First-principles data

Formula & Space group & Case & Method & Result \\
\hline
rhombohedral Al$_2$PSb & R3m & +2.25% uniaxial strain along [0001] & vdW-DF2 & wavenumber of the lowest-lying optical phonon at the Brillouin zone centre (negative if imaginary) 47.41 cm^-1 \\
tetragonal Hg$_4$ZnS$_5$ & I$\bar{4}$m2 & +1% uniaxial strain along [100] & Stillinger-Weber (force field) & wavenumber of the lowest-lying optical phonon at the Brillouin zone centre (negative if imaginary) 34.67 cm^-1 \\
monoclinic Hg$_2$MgZn$_3$S$_4$Se$_2$ & Pm & - & DFT (r2SCAN) & electron effective mass 0.11 m_0 \\
tetragonal Pd$_2$PtAl & P4/mmm & - & hybrid DFT (HSE06) & average DOS within approximately ±0.2 eV of the Fermi level 0.318 states/eV per atom; average Fermi velocity 8.788 10⁵ m/s \\
rhombohedral CdZn$_3$O$_4$ & R3m & - & DFT (PBEsol) & volume per atom 12.7 Å³/atom \\
trigonal NbMo$_2$Ru$_9$ & P$\bar{3}$m1 & - & r2SCAN-L & average DOS within approximately ±0.4 eV of the Fermi level 1.040 states/eV per atom; ΔE$_{mix}$ vs. Pm$\bar{3}$m NbRu$_3$ and Pm$\bar{3}$m MoRu$_3$ -2.392 meV/atom \\
orthorhombic CuZnBi & Cmcm & - & r2SCAN+rVV10 & calculated VBM–CBM gap 0.00 eV \\
monoclinic HgZn$_3$S$_2$Se$_2$ & Pm & +3% uniaxial strain along [100], other dimensions held & MACE-MPA-0 (machine-learned potential) & total energy per atom referenced to zero strain 7.042 meV/atom; uniaxial normal stress (compression negative) 3.107 GPa \\